Simulation summary

We ran Boltzmann equation in r2SCAN on ZrCuSiAs-type LaMnAsO (remark: without scattering by spins) and found that its ratio of κ_L in the most conductive direction to that in the least conductive at 300 K (Boltzmann transport, r²SCAN) is 2.53, its r2SCAN BTE phonon thermal conductivity κ_ph in the direction of poorest heat conduction at 300 K is 5.29 W m⁻¹ K⁻¹ and its mean κ_lat at T = 300 K obtained by solving the phonon Boltzmann equation with r2SCAN force constants is 10.69 W m⁻¹ K⁻¹.
We ran Boltzmann equation in PET-OMat, on a structure that the potential relaxed and DFT didn't on CsAgNpS3 in Cmcm, orthorhombic (temperature: 300) (remark: without scattering by spins) and found that its MLIP-BTE κ_l ∥ b at 300 K is 0.47 W m⁻¹ K⁻¹ and its κ_L along c at 300 K (MLIP-BTE) is 1.78 W m⁻¹ K⁻¹.
We ran HSE on K4Pd(PO4)2 in P-1, triclinic and found that its calculated smallest direct gap is 4.08 eV.
When the (211) surface of U2RuC2 in I4/mmm is calculated with r²SCAN, the specific surface energy is 1.91 J/m2.
We ran r2SCAN+rVV10 on KBaZn4As4 in P4/mmm, tetragonal and found that its volume is 22.7 Å3/atom.
When AgCd2AlSe4 in I-42m is calculated with r2SCAN+rVV10, the ΔH_f is -0.72 eV/atom.
We ran r²SCAN on the (211) surface of Sc3In5O12 in Ia-3d (remark: perhaps lowered by a distortion) and found that its specific surface energy is 0.90 J/m2.
We ran r²SCAN on the (110) surface of Sc4FeAl3 in Im-3m and found that its specific surface energy is 1.41 J/m2.